Computed values

HSE06+D3(BJ) predicts that trigonal AlGa<sub>3</sub>As<sub>4</sub>(11-20) surface (space group P3m1, No. 156) (8.0 Å film) has a calculated energy gap of 2.07 eV. When Ga0.75Al0.25As (alloy, F-43m) is measured, the band gap is 1.81 eV (film, 300 K, direct, reflectivity).
GGA-PBEsol predicts that a neutral sodium vacancy defect (Vac<sub>Na</sub>) in cubic MnNa<sub>6</sub>Cl<sub>8</sub> (space group Fm-3m, No. 225) (30-atom cell, from the pure elements) has a defect formation energy of 3.17 eV.
LDA predicts that ilmenite-type SnCdO<sub>3</sub> has a ΔE<sub>f</sub> of -1.77 eV per atom.
PET-OMAD-S (machine-learned potential) gives cubic PbInPtNa(110) surface (space group F-43m, No. 216) (7.3 Å film) a surface formation energy of 0.34 J/m².
HSE06@PBE gives rhombohedral NbLiO<sub>3</sub>(11-20) surface (space group R3c, No. 161) (10.3 Å film) a valence band maximum below the vacuum level of 8.15 eV.
LDA predicts that a neutral selenium vacancy defect (Vac<sub>Se</sub>) (site 2 of 3) in trigonal In<sub>4</sub>Se<sub>3</sub>S (space group P3m1, No. 156) (32-atom cell) has a calculated gap between the highest occupied and lowest unoccupied levels of 0.331 eV.
GGA-PBEsol predicts that the (001) surface of WMoC (space group P21212) (12.0 Å film) has a WF of 4.40 eV.
PBE+D3(BJ) gives a 2D form of monoclinic As<sub>2</sub>Se<sub>3</sub> (space group C2/m, No. 12) (1 layer) a mean distance to the closest neighbouring atom of 2.523 Å, a thickness between the outermost atoms of 5.777 Å, a unit cell dimension a of 3.739 Å and a lattice constant b of 9.384 Å.
HSE06@PBE predicts that tetragonal WCa<sub>2</sub>SeO<sub>8</sub> (space group I-4, No. 82) has a calculated energy gap of 5.66 eV.
GGA-PBEsol gives the (0001) surface of GaAs (space group R-3m) (6.7 Å film) a valence band maximum below the vacuum level of 4.50 eV. In experiments on GaAs (F-43m), the ionisation energy is 5.4 eV (clean surface prepared in UHV, approximate).
HSE gives trigonal Sn<sub>2</sub>PbSSe<sub>2</sub>(10-10) surface (space group P-3m1, No. 164) (14.5 Å film) a calculated E<sub>g</sub>^dir of 0.553 eV.
rev-vdW-DF2 predicts that rhombohedral Al<sub>2</sub>InScN<sub>4</sub> (space group R-3m, No. 166) has a conduction-band effective mass of 0.46 m₀.
LDA predicts that orthorhombic CoSc<sub>3</sub>C<sub>4</sub>(100) surface (space group Immm, No. 71) (5.1 Å film) has a WF of 4.07 eV.
GGA-PBEsol predicts that monoclinic WHfO<sub>5</sub> (space group Pm, No. 6) has a calculated energy gap of 0.63 eV.
GGA-PBE predicts that oxygen replacing nitrogen (O<sub>N</sub>) (site 1 of 4) in trigonal Ti<sub>2</sub>HfN<sub>3</sub> (space group P-3m1, No. 164) (16.7% O) has a density of states within about 0.4 eV of the Fermi energy of 0.414 states/eV per atom.
PET-OMat-S (machine-learned potential) gives the (111) surface of bcc Fe (space group Im-3m) (4.1 Å film) a surface formation energy of 2.74 J/m². Measurements on Fe (δ, Im-3m) find a mean surface energy of 1.91 J/m² (at melting point, in argon, zero creep).